- FeCo4Al3 intermetallic (space group #123), (110) face, slab thickness = 8.0 Å: DFT (PBEsol) mean nearest-neighbour (NN) spacing 2.392 Å, film thickness measured between the outermost atomic centers 6.243 Å, minimum distance between any two atoms 2.323 Å
- Ag4Sn intermetallic (space group #87), (101) face, slab thickness = 7.1 Å: DFT (r2SCAN) mean nearest-neighbour (NN) spacing 2.775 Å, film thickness measured between the outermost atomic centers 5.913 Å, minimum distance between any two atoms 2.727 Å
- Nb4VGa3 intermetallic (space group #140), (100) face, slab thickness = 10.1 Å: DFT (r2SCAN) mean nearest-neighbour (NN) spacing 2.623 Å, film thickness measured between the outermost atomic centers 9.135 Å, minimum distance between any two atoms 2.499 Å
- Y5SiSe4 (100) (space group #87), slab thickness = 13.6 Å: DFT (r2SCAN) mean nearest-neighbour (NN) spacing 2.800 Å, film thickness measured between the outermost atomic centers 13.12 Å, minimum distance between any two atoms 2.724 Å
- Sc5Sb4S (110) (space group #139), slab thickness = 8.6 Å: DFT (r2SCAN) mean nearest-neighbour (NN) spacing 2.760 Å, film thickness measured between the outermost atomic centers 6.206 Å, minimum distance between any two atoms 2.510 Å
- ScRu3Sn2 intermetallic (space group #164), (10-10) face, slab thickness = 7.8 Å: DFT (r2SCAN) mean nearest-neighbour (NN) spacing 2.648 Å, film thickness measured between the outermost atomic centers 6.595 Å, minimum distance between any two atoms 2.540 Å
- Hf6GeAs2 (10-10) (space group #189), slab thickness = 18.7 Å: DFT (r2SCAN) mean nearest-neighbour (NN) spacing 2.742 Å, film thickness measured between the outermost atomic centers 17.14 Å, minimum distance between any two atoms 2.645 Å
- Fe3Ni4Ga intermetallic (space group #139), (100) face, slab thickness = 7.1 Å: DFT (PBEsol) mean nearest-neighbour (NN) spacing 2.438 Å, film thickness measured between the outermost atomic centers 5.655 Å, minimum distance between any two atoms 2.391 Å
- SrAu2Ga2Sn, (11-20) film, about 9 Å thick, with Ag for the outermost Au: DFT (PBEsol) mean nearest-neighbour (NN) spacing 2.767 Å, thickness between the outermost atoms 6.908 Å, nearest-neighbor distance between a substituted site and the rest of the film 2.602 Å
- ScRhCuAl intermetallic (space group #216), (110) face, slab thickness = 8.7 Å: DFT (r2SCAN) mean nearest-neighbour (NN) spacing 2.586 Å, film thickness measured between the outermost atomic centers 6.857 Å, minimum distance between any two atoms 2.525 Å
- hafnium zirconium tin sulfide (Hf2ZrSnS8) (space group #6), two-dimensional structure, thickness 1 layer: r2SCAN+D3(BJ) mean nearest-neighbour (NN) spacing 2.534 Å, thickness between the outermost atoms 3.125 Å, lattice parameter a 3.642 Å, unit-cell edge length b 12.68 Å
- hafnium nitride (Hf2N) (space group #164), (10-10) face, slab thickness = 13.9 Å: DFT (r2SCAN) mean nearest-neighbour (NN) spacing 2.214 Å, film thickness measured between the outermost atomic centers 12.62 Å, minimum distance between any two atoms 2.100 Å
- YScAgHg3 intermetallic (space group #1): DFT (PBEsol) (remark: doubtful: the cells may differ in a second way, such as a distortion that only some of them made, so their differences needn't come from the stated change) mean nearest-neighbour (NN) spacing 2.901 Å, average bond length from Ag to its 10 closest atoms 3.018 Å, average bond length from Hg to its 10 closest atoms 3.077 Å
- barium iridium oxide (Ba6IrO2) (space group #12), (010) face, slab thickness = 8.7 Å: DFT (r2SCAN) mean nearest-neighbour (NN) spacing 2.525 Å, film thickness measured between the outermost atomic centers 7.200 Å, minimum distance between any two atoms 2.357 Å
- In2Ga3P2Sb3 (010) (space group #8), slab thickness = 4.2 Å: hybrid DFT (HSE06) mean nearest-neighbour (NN) spacing 2.448 Å, film thickness measured between the outermost atomic centers 3.375 Å, minimum distance between any two atoms 2.296 Å
- Y5RuIr4 (space group P4/mmm), (110) surface, 9.6 Å film: DFT (r2SCAN) mean nearest-neighbour (NN) spacing 2.859 Å, film thickness measured between the outermost atomic centers 7.422 Å, minimum distance between any two atoms 2.803 Å
- magnesium yttrium nitride (MgY3N), film, in (10-10) orientation,, slab thickness ca. 8 Å, Miller indices {211} in the underlying cubic lattice, Sc substitution at the outermost Y positions: DFT (PBEsol) mean nearest-neighbour (NN) spacing 2.384 Å, thickness between the outermost atoms 7.239 Å, nearest-neighbor distance between a substituted site and the rest of the film 1.902 Å
- RaBe2P2 (space group I4/mmm), (100) surface, 11.3 Å film: hybrid DFT (HSE06) mean nearest-neighbour (NN) spacing 2.388 Å, film thickness measured between the outermost atomic centers 9.614 Å, minimum distance between any two atoms 2.114 Å
- Ti2TaW2Mo4 intermetallic (space group #12), (001) face, slab thickness = 13.4 Å: DFT (r2SCAN) mean nearest-neighbour (NN) spacing 2.672 Å, film thickness measured between the outermost atomic centers 11.17 Å, minimum distance between any two atoms 2.597 Å
- lanthanum oxide (LaO2) (space group #2), (010) face, slab thickness = 12.7 Å: DFT (r2SCAN) mean nearest-neighbour (NN) spacing 2.058 Å, film thickness measured between the outermost atomic centers 11.31 Å, minimum distance between any two atoms 1.405 Å
- FeCo5Ni2 intermetallic (space group #139), (100) face, slab thickness = 8.7 Å: DFT (r2SCAN) mean nearest-neighbour (NN) spacing 2.435 Å, film thickness measured between the outermost atomic centers 7.008 Å, minimum distance between any two atoms 2.409 Å
- UAsTe (space group P4/nmm), (100) surface, 8.1 Å film: DFT (PBEsol) mean nearest-neighbour (NN) spacing 2.874 Å, film thickness measured between the outermost atomic centers 6.505 Å, minimum distance between any two atoms 2.631 Å
- cesium palladium mercury chloride (Cs2PdHgCl6) (space group #139), (100) face, slab thickness = 3.7 Å: hybrid DFT (HSE06) mean nearest-neighbour (NN) spacing 2.512 Å, film thickness measured between the outermost atomic centers 3.274 Å, minimum distance between any two atoms 2.260 Å
- TiV2Mo intermetallic (space group #225), (110) face, slab thickness = 4.3 Å: DFT (r2SCAN) mean nearest-neighbour (NN) spacing 2.463 Å, film thickness measured between the outermost atomic centers 2.635 Å, minimum distance between any two atoms 2.432 Å